Calculated properties

Calculations on a Ga atom (with a share of the trapped electrons; neighbours O at 1.83, 1.91 and 1.93 Å; nearest metal In at 2.75 Å; 2.83 Å from the defect) at interstitial H (charge -1; as a hydroxyl; nearest metals In at 2.6 Å, Ga at 2.8 Å, Ga at 2.8 Å, In at 2.9 Å and Ga at 3.0 Å) in amorphous ternary oxide containing indium and gallium in a mole ratio of 3 to 1 with LAK ΔSCF on r2SCAN geometries (remark: not checked against measurements; a learned potential made the glass; it may ionize in a larger cell; metals trap two of the electrons, and in HSE06 such forms are almost never as stable as charge +1; without the cell's charged background, about 0.2 eV higher per unit of positive charge) yield a core-level Ga 2p binding-energy shift (relative to its element's mean in the defect-free film) of -0.70 eV.
With DD-PBE0, we obtain for an intact O2 molecule in the interstitial space of amorphous In–Ga–Zn oxide (In/Ga/Zn = 2/1/1) (at a site beside a void where it rests at charge 0 as a triplet O2 molecule, with O bonded to no metal, and O bonded to Zn at 2.38 Å, In at 2.63 Å, Fermi level at the conduction band minimum, against O2 gas) (remark: a learned potential made the glass; not checked against measurements, and a related check on crystals missed; without dispersion; one site in one model) a formation energy (charge 0) of 1.28 eV, a formation energy (charge -1) of 0.34 eV and a formation energy (charge -2) of -0.87 eV.
With rev-vdW-DF2, we obtain for RuCl(CO) adsorbed on Al-terminated RuAl(100) precovered with 5.6 I per nm² (1.07 nm² cell) (remark: this method missed its lab check on clean surfaces) a formation energy (against Ru(s), CH4(g), H2O(g), HCl(g) and H2(g)) of 1.03 eV and a change in adsorption energy from the clean surface (positive if weaker) of 0.83 eV.
With DFT-r2SCAN, we obtain for Ge-doped InGaZnO4 (R3m, 6.25% of Ga sites, 7.7×10²⁰ cm⁻³) (layered Ga/Zn ordering, periodically repeated neutral impurities, r2SCAN lattice of the pure host crystal, spin-orbit coupling not included) (remark: the same calculation in HSE06 missed its lab check) a rise of the absorption edge (undoped host with as many electrons in rigid bands) of 1.005 eV, an optical effective mass (undoped host with as many electrons in rigid bands) of 0.391 m_e and a unscreened plasma energy (undoped host with as many electrons in rigid bands) of 1.64 eV.
Calculations on gaseous SbH2(vinyl) (name: dihydrido(vinyl)antimony) with ωB97M-V without VV10//ωB97X-D3(BJ) yield a dipole moment of 0.63 D.
Calculations on the I3 stacking fault, also called T2, on the (0001) plane in rhenium (space group P6_3/mmc) with DFT-r2SCAN (remark: rough) yield an expansion normal to the fault of -0.01 Å.
With DFT (LDA), we obtain for aluminum and niobium co-doped Hf0.5Zr0.5O2, antipolar orthorhombic phase (Pbca), at 12.5% and 12.5% of cation sites, respectively (zero stress, one Hf12Zr12Al4Nb4O64 special quasirandom structure (SQS)) (remark: not checked against measurements) a shortest edge of the pseudocubic cell of 4.901 Å, a middle edge of the pseudocubic cell of 4.969 Å and a longest edge of the pseudocubic cell of 5.133 Å.
Calculations on a Ga atom (bonded to 4 O; 3.73 Å from the defect) at interstitial H (charge -1; as H on metal; nearest metals Zn at 1.7 Å, Zn at 2.1 Å, Ga at 2.5 Å, In at 3.2 Å and Zn at 3.4 Å) in amorphous indium gallium zinc oxide with an atomic ratio of In:Ga:Zn = 1:3:2 with LAK on r2SCAN geometries (remark: such values missed their lab check; a learned potential made the glass; usually not the lowest form at this charge) yield a quadrupole coupling C_Q of ⁷¹Ga of 19.9 MHz.
Calculations on CH3NC(CH3)NCH2 adsorbed on Al/Sc-terminated Al3Sc(111) with detailed balance with unit sticking on r2SCAN+rVV10//rev-vdW-DF2 (remark: the same calculation in rev-vdW-DF2 missed its lab check on binding energies) yield a log10 of the desorption rate constant in s⁻¹ (200 °C) of -15.9, a log10 of the desorption rate constant in s⁻¹ (300 °C) of -9.9 and a log10 of the desorption rate constant in s⁻¹ (400 °C) of -5.7.
Calculations on the elementary step SiBr2* + * → SiBr* + Br* on tetragonal MoSi2(112) with Si termination with optB88-vdW//rev-vdW-DF2 (remark: not checked against measurements; the surface itself rearranges) yield a reaction energy (each species adsorbed separately) of -0.22 eV.
Calculations on a free-standing α-Al2O3(0001) slab (corundum, R-3c) with 8 cation layers (bare slab, lateral cell dimensions optimized, areas based on the original cut, indices in the 4.8 × 4.8 × 13.0 Å basis) with one-shot HSE06 on r2SCAN+rVV10 orbitals and geometries (remark: not checked against measurements; the k-mesh can miss a band edge) yield an electron affinity (from the bulk band edge, mean of both faces) of -0.35 eV.
Calculations on an inhibitor layer of ethanethiol (bound by EtSH → C2H5S* + ½ H2) on bare W(110) surface (simulation cell cross-section 1.48 nm²) with r2SCAN+rVV10 (remark: this method missed its lab check on layers' densities and losses) yield a reaction energy per added molecule (from 0 to 0.7 per nm²) of -2.71 eV, a reaction energy per added molecule (from 0.7 to 1.3 per nm²) of -2.73 eV, a reaction energy per added molecule (from 1.3 to 2 per nm²) of -2.67 eV, a reaction energy per added molecule (from 2 to 2.7 per nm²) of -2.67 eV, a reaction energy per added molecule (from 2.7 to 4 per nm²) of -2.51 eV and a reaction energy per added molecule (from 4 to 4.7 per nm²) of -2.30 eV.
Calculations on NH3 adsorbed on Rh(111) already carrying 2.0 CH2CHCH2 adsorbates per square nanometre (cell cross-section 1.01 nm^2) with rev-vdW-DF2 (remark: this method missed its lab check on clean surfaces) yield an adsorption energy (negative if bound) of -0.90 eV and a change in adsorption energy from the clean surface (positive if weaker) of 0.23 eV.
With transition-state theory on rev-vdW-DF2//r2SCAN+rVV10, we obtain for the reaction AsH3(g) → AsH2* + H* (dissociative adsorption) at the two atoms of one dimer (bare Si and bare Si) on clean Si(001)-2×1 with a single Sn atom at the nearest non-bonded equivalent surface site (periodic surface cell, 2.36 nm²) (remark: r2SCAN+rVV10 missed its lab check on barriers) a log10 of the rate of crossing the barrier in s⁻¹ (from the gas at 1 Torr, per free site, 400 °C) of 3.8, a log10 of the rate of crossing the barrier in s⁻¹ (from the gas at 1 Torr, per free site, 600 °C) of 3.6, a log10 of the rate of crossing the barrier in s⁻¹ (from the gas at 1 Torr, per free site, 800 °C) of 3.4 and a log10 of the rate of crossing the barrier in s⁻¹ (from the gas at 1 Torr, per free site, 1000 °C) of 3.4.
With r2SCAN+rVV10, we obtain for wurtzite-structure GaN with 8.33% of its cation sites occupied by Y (zero stress, one Ga44Y4N48 special quasirandom structure (SQS)) (remark: not checked against measurements) an electromechanical coupling kt² of 3.6 %.
Calculations on the reaction SnCl2(g) + H* → SnHCl2* (insertion in a surface bond) at a surface Ge atom on H-covered Ge(110) (1.36 nm² cell) with r2SCAN+rVV10 (remark: not checked against measurements) yield an activation barrier (from the adsorbed state) of 1.45 eV, a transition-state energy (relative to the separated reactants) of 0.80 eV and a reverse barrier of 1.48 eV.
With ωB97M-V without VV10//ωB97X-D3(BJ), we obtain for gaseous Ru(PhEt)(cod) (name: (1,5-cyclooctadiene)(ethylbenzene)ruthenium) (remark: not checked against measurements) a mean static electronic polarizability of 30.8 Å³.
Calculations on the etch step HF(g) → F (on 1 Ti) + H (on 1 O) (HF splitting its H-F bond, starting over Ti and O) on pristine (101) facet of anatase TiO2 (1.16 nm^2 surface supercell) with r2SCAN+rVV10 (remark: not checked against measurements) yield an adsorption energy before reaction (negative if bound) of -0.70 eV and a reaction energy (from the separated reactants to the product) of -1.23 eV.
Calculations on the (H_i–Ge_Si) defect complex in c-silicon (charge 0, spin 1/2, about C3v symmetry, nucleus: Si with 1 H at 1.58 Å and 3 Si at 2.32 Å, 3.29 Å from the atom with the most spin) with DD-PBE0 on HSE06 geometries (remark: this charge is never the stable one; probably depends on the cell's size) yield a net spin on the atom (in its Voronoi cell) of 0.117 electrons.
Calculations on bis(ethylcyclopentadienyl)ruthenium adsorbed on a full inhibitor layer of trimethoxy(propyl)silane (bound by Si(nPr)(OMe)3 → SiC5H13O2* + CH2O* + ½ H2; 2.0 per nm²) on bare Mo(110) surface (simulation cell cross-section 1.54 nm²) with transition-state theory on rev-vdW-DF2//r2SCAN+rVV10 (remark: not checked against measurements; with estimated vibrations) yield a Arrhenius activation energy of molecular desorption (250 °C) of 0.58 eV, a log10 of the rate constant of molecular desorption in s⁻¹ (150 °C) of 11.4 and a log10 of the rate constant of molecular desorption in s⁻¹ (250 °C) of 12.7.
Calculations on NH2N(a) → NH2(a) + N(a) on the Ru(0001) facet with rev-vdW-DF2 (remark: this method missed its lab check) yield an activation barrier from the adsorbed reactant of 0.51 eV.
With DFT-r2SCAN, we obtain for lithium tantalate (space group R3c) (structure type: LiNbO3) a Bader charge of O (on the site beside 2 Ta and 2 Li) of -1.30 e, a Bader charge of Li (on the site beside 6 O) of 0.91 e and a Bader charge of Ta (on the site beside 6 O) of 2.98 e.
Calculations on a surface O atom (bonded to Ga, Zn and In, and to Zn of the adsorbate; 2.1 Å below the adsorbate-free surface's top heavy atom) beside the adsorbed product of the step O-ZnEt* + H2O → O-Zn(OH)* + C2H6 (earlier: ZnEt2 binds at O-H and loses Et as C2H6) on amorphous InGaZnO4 with 6.9 OH per nm² (coverage 0.86 per nm²) with r2SCAN on r2SCAN+rVV10 geometries (remark: one small patch, and a learned potential made the glass; the surface is metastable, as it has a lower form; the product may have lower forms) yield a Bader charge of O (ground state) of -1.30 e and a Bader charge of O (with the core hole, counting its charge) of -0.81 e.
With LC-ωPBE-D3(BJ)/SMD//B3LYP-D4, we obtain for the aqueous cleavage of the In-O bond of In(OH)2(H2O)-OSn(OH)3 (a cluster model of an oxide of In, Ga, Zn or Sn, such as IGZO or ITO) by oxalic acid (microsolvated by 3 extra waters, 1 mol/L etchant, metal binds the entering ligand first) (remark: this method missed its lab check; the metal has fewer neighbors than in many solids, so may react far more easily than its film; the metal may hold too few waters; ωB97M-V's barriers on metals are below measured ones; forms with a further bridge, which can be much lower, were left out) a Gibbs energy barrier at 25 °C (largest rise from the reactants or any minimum reached first) of 50.4 kJ/mol and a log10 of the Eyring rate per bond in s⁻¹ (25 °C, 1 mol/L of etchant) of 4.0.